compound; space group; theory; ΔEf [eV atom⁻¹]
cubic Pt2CuSi; Fm-3m; r2SCAN meta-GGA; -0.4
berlinite-type BPO4; -; DFT (PBE); -2.2
monoclinic KAsF4; C2; r²SCAN+rVV10; -2.6
tetragonal Rb3CuC4; I4/mmm; HSE06 hybrid DFT; 0.3
tetragonal TlCuF3; P4/mmm; r2SCAN meta-GGA; -1.9
rhombohedral ScAlN2; R-3m; r2SCAN meta-GGA; -1.7
monoclinic CrMnB8; P2/m; r2SCAN meta-GGA; -0.3
tetragonal CoPd5P; P4/mmm; r2SCAN meta-GGA; -0.3
orthorhombic TaCo4P3; Imm2; r2SCAN meta-GGA; -0.4
rhombohedral Cr2Si4O11; R3; r²SCAN+U; -2.9
tetragonal Nb4NiSi; P4/mcc; r2SCAN meta-GGA; -0.4
rhombohedral BiCdO3; R3; r²SCAN+D4; -1.2
tetragonal MnFe7C; I4mm; r2SCAN meta-GGA; 0.1
CuTa(BO3)2; R-3; r2SCAN meta-GGA; -2.3
tetragonal ScZrN2; P4/mmm; DFT (PBEsol); -2.1
LiSr2Cd; Fm-3m; r2SCAN meta-GGA; -0.2
monoclinic Cs2CrTiCl6; P2_1/c; r²SCAN+U; -1.9
Ca7UP2; R-3m; r2SCAN meta-GGA; -0.6
LaCu2B2C; I4/mmm; r2SCAN meta-GGA; -0.3
tetragonal GdCo4ZnSi3; P4/mmm; r2SCAN meta-GGA; -0.5
monoclinic Ho2(BF4)3F3; C2; HSE06 hybrid DFT; -3.5
rhombohedral Li15Al2Si3; R3m; DFT (PBE); -0.2
Ti4TaMn2Si; I4/mcm; r2SCAN meta-GGA; -0.2
tetragonal PrSbTe; P4/nmm; r²SCAN+rVV10; -1.4